Formula, Theory, Interfacial energy σ [J/m²]
RhTe on a ZnO(000-1) substrate, r²SCAN, 0.94
ZrIr2 on H-terminated diamond(001), r²SCAN, 2.36